First-principles data

Calculations on the Hf-Ni-Ga-Bi compound Hf$_2$Ni$_2$GaBi [I$\bar{4}$2d, #122] with HSE06 yield a lattice parameter a of 6.015 Å, a length of lattice vector c of 11.99 Å, a density of 11.53 g/cm³, a mean nearest-neighbor separation of 2.543 Å and a mean nearest-neighbour (NN) distance of hafnium for a coordination number of 10 of 2.845 Å. Calculations on the Y-Ga-Al compound YGa$_5$Al [P4/mmm, #123] with r2SCAN yield a lattice parameter a of 4.519 Å and a length of lattice vector c of 6.652 Å. With r2SCAN, we obtain for the Ir-Au compound Ir$_5$Au [P2/m, #10] a lattice parameter a of 3.890 Å, a b-axis lattice constant of 3.884 Å, a length of lattice vector c of 6.193 Å, a density of 21.65 g/cm³, a mean nearest-neighbor separation of 2.687 Å and a mean nearest-neighbour (NN) distance of gold for a coordination number of 12 of 2.788 Å. Calculations on a Fe dopant on a Cr site in chromium aluminum phosphide Cr$_6$AlP [Pm$\bar{3}$, #200] (1 out of 24) with r2SCAN yield a lattice parameter a of 4.488 Å, a mean dopant–neighbour distance over the 14 closest atoms of 2.608 Å and a ΔV$_{atom}$/V$_{atom}$ of -0.294 %.